Calculated properties

Ir-Rh compound IrRh2 (I41/amd) | TM | density of states within about 0.4 eV of the Fermi energy: 1.232 states/eV per atom
TaSe2H (R3m), neutral missing H atom (v_H), 28 atoms/cell | r²SCAN+D3(BJ) | net magnetic moment of the simulation cell (spin only): 0.996 Bohr magnetons | largest local spin magnetic moment μ_spin: 0.196 Bohr magnetons
Cd3ZnS4 (R3m), (11-20) surface, 10.1 Å film | PBEsol | E_vac − E_CBM: 4.28 eV
Y-V-Pd compound Y3VPd12 (P4/mmm), neutral missing Y atom (Va_Y) (site 1 of 2), 32 atoms per supercell, pure elements as reference | PBEsol | defect formation enthalpy ΔHf: 5.67 eV
BeCdO2 (I-42d), (110) surface, 8.2 Å film | PBEsol | surface energy: 1.03 J/m2
Zr2N2Se (P63/mmc) | HSE06 | atomic volume: 15.1 Å^3/atom
La2Pt3PdSn2 (P3m1) | PBEsol | ΔHf: -0.92 eV per atom
HoCuPb (P63mc) | MACE-MPA-0 (machine-learned potential) | atomic volume: 22.6 Å^3/atom
Ag3SbTe4 (C2/m), neutral Ag-on-Te antisite defect (Ag_Te) (next to 4 Ag and 2 Sb), 24 atoms/cell | r²SCAN | average outward displacement of the defect's nearest neighbors: -0.086 Å | maximum atomic displacement in the host lattice: 0.240 Å
calcium platinum oxide (Ca2PtO4) (Pbam), (100) slab, 14.3 Å thick film | PBEsol | surface energy: 1.88 J/m2
sodium bifluoride (NaHF2) (Pnnm), (001) slab, 6.9 Å thick film | r²SCAN | surface energy: 0.37 J/m2
Ti3NSe (Cmcm) | LDA (remark: doubtful: it includes the strain energy of another functional's geometry) | ΔHf: -1.51 eV per atom
UWC2 (Pnma), (001) surface, 11.0 Å film | HSE06 | electron work function: 5.01 eV
chalcopyrite BeSiN2 (I-42d) | r²SCAN | electron effective mass: 0.36 mₑ
hexagonal CsVCl3 (P63/mmc), (11-20) surface, 10.8 Å film | r²SCAN+rVV10 (remark: not the ground state) | magnetization M: 0.60 μ_B/atom
La-Cu-Zn compound La3Cu2Zn (P4/mmm), (110) slab, 10.3 Å thick film | PBEsol | surface energy: 0.85 J/m2
Sc-Zr compound ScZr8, (10-10)-cut slab, t_film ≈ 7 Å, surface ∥ parent {11-20}_hex, Ta replacing the outermost Zr | HSE06 | theoretical band gap: 0.00 eV
Zr4PdAu (P4/mmm), neutral Au-on-Zr antisite (14-fold site), 24-atom cell | HSE06 | density of states within about 0.4 eV of the Fermi energy: 0.621 states/eV per atom
scheelite-type barium tungstate (001), 12.5 Å thick film | r²SCAN | average distance from each atom to its closest neighbor: 1.948 Å | z_max − z_min of the slab's atomic positions: 11.28 Å | smallest interatomic separation: 1.776 Å
lithium indium aluminum selenide (Li2InAlSe4) (I-42m), neutral missing Li atom (v_Li), 40 atoms/cell | PBEsol | net magnetic moment of the simulation cell (spin only): 1 Bohr magnetons | largest local spin magnetic moment μ_spin: 0.111 Bohr magnetons
H8CdC4N6S4 (P-1), neutral interstitial S (S_i), 46 atoms per supercell, pure elements as reference | r²SCAN+D4 (remark: doubtful: it includes the strain energy of another functional's geometry) | defect formation enthalpy ΔHf: 1.33 eV
Sc-Ag-Ga compound Sc8AgGa2 (C2/m) | HSE06 (remark: doubtful: it includes the strain energy of another functional's geometry) | ΔHf: -0.27 eV per atom
iridium platinum germanide (IrPtGe) (F-43m), neutral Ge-on-Pt antisite defect (Ge_Pt), 24 atoms per supercell, pure elements as reference | vdW-DF3-opt1 (remark: doubtful) | defect formation enthalpy ΔHf: 1.67 eV
Cs2Na2Mg3CdSb4 (Cm) | r²SCAN | ΔHf: -0.60 eV per atom
manganese germanide (Mn2Ge) (I4/mmm), Fe on the Mn site (Fe_Mn) (12-fold site), 12.5% Fe substitution | LDA | density of states within about 0.4 eV of the Fermi energy: 0.980 states/eV per atom | spin polarization near EF: 7.89 % | net magnetic moment of the simulation cell (spin only): 15.97 Bohr magnetons | largest local spin magnetic moment μ_spin: 2.299 Bohr magnetons
Mn-Fe-Co compound MnFe3Co (Imm2), (010) slab, 5.2 Å thick film | HSEsol | theoretical band gap: 0.00 eV
SnSeTe (110) (Pnma), 7.8 Å thick film | PBEsol | surface energy: 0.29 J/m2
Au6Si (P4/mmm), neutral Au vacancy (site 2 of 3), 28-atom cell | TM | density of states within about 0.4 eV of the Fermi energy: 0.330 states/eV per atom
rhodium aluminum germanide (RhAl6Ge2) (P31m) | PBEsol | density of states within about 0.4 eV of the Fermi energy: 0.241 states/eV per atom
zirconium tritelluride (ZrTe3) (P21/m), I on the Te site (I_Te) (site 1 of 3), on 1 of 24 sublattice sites | vdW-DF3-opt1 | energy of substitution: -0.46 eV
Ti-Ir-Cu-Al compound TiIrCuAl6 (P4mm), neutral Ti-on-Ir antisite defect (Ti_Ir), 36 atoms per supercell, pure elements as reference | r²SCAN | defect formation enthalpy ΔHf: 3.19 eV
In3BiSe (P21/m), (100) surface, 13.0 Å film | HISS+SOC (remark: doubtful) | electron work function: 4.51 eV